When neutral antisite C on the N sublattice in Ta2CN (space group Cmc21, #36) (32-atom cell) is calculated with r²SCAN+D3(BJ)-ATM, the density of states within about 0.4 eV of the Fermi level is 0.529 states/eV per atom.
When Zr2Ti2VN5 (space group R-3m) is calculated with r²SCAN+SOC (remark: doubtful: the cell's symmetry or starting geometry may have kept it from a lower structure), the density of states within about 0.4 eV of the Fermi level is 0.486 states/eV per atom.
When neutral interstitial Al in LaFeAl11 (space group P-1, #2) (26-atom cell) is calculated with rSCAN, the density of states within about 0.4 eV of the Fermi level is 0.429 states/eV per atom.
We ran AM05 on W incorporated on the In sublattice in rock salt indium monotelluride (1 in 16) and found that its density of states within about 0.4 eV of the Fermi level is 0.425 states/eV per atom.
When a neutral Pd-on-Ti antisite in Ti6IrPd (space group Pm-3) (32-atom cell) is calculated with rev-vdW-DF2, the density of states within about 0.4 eV of the Fermi level is 1.267 states/eV per atom.
When a neutral In-on-Al antisite in Ti2Pd2Au2InAl (space group P-4m2) (32-atom cell) is calculated with r²SCAN+SOC, the density of states within about 0.4 eV of the Fermi level is 0.543 states/eV per atom.
We ran r²SCAN+D3(BJ)-ATM on a neutral B vacancy in Mg2Pt6B (space group Fm-3m, #225) (36-atom cell) and found that its density of states within about 0.4 eV of the Fermi level is 0.591 states/eV per atom.
We ran r²SCAN on Co3PtAl4 (space group Im-3m, #229) and found that its density of states within about 0.4 eV of the Fermi level is 0.351 states/eV per atom, its spin polarisation near the Fermi level is 27.45 %, its shear modulus (Hill average) is 101.7 GPa, its Young's modulus (Hill average) is 256.8 GPa, its largest spin moment on one atom is 0.796 μB and its energy of mixing from CoAl and PtAl in the Pm-3m structure is 1.877 meV/atom.
We ran r²SCAN+SOC on a neutral Y vacancy in Y2CuGeBi (space group P63/mmc, #194) (30-atom cell) and found that its density of states within about 0.4 eV of the Fermi level is 0.348 states/eV per atom.
When neutral antisite La on the Cu sublattice in LaPt3Cu2 (space group P6/mmm, #191) (36-atom cell) is calculated with r²SCAN, the density of states within about 0.4 eV of the Fermi level is 0.442 states/eV per atom.
When a neutral Ag vacancy (3-fold site) in Ag5Pb2O6 (space group P-31m) (26-atom cell) is calculated with DFT-LDA, the density of states within about 0.4 eV of the Fermi level is 0.100 states/eV per atom.
When Co3AuN (space group Pm-3m, #221) is calculated with HSE, the density of states within about 0.4 eV of the Fermi level is 0.234 states/eV per atom, the spin polarisation near the Fermi level is -53.52 % and the largest spin moment on one atom is 1.854 μB.